Computed values

[r2SCAN+D4] delta-MoN (P63mc): magnetic moment = 0.0 μB/atom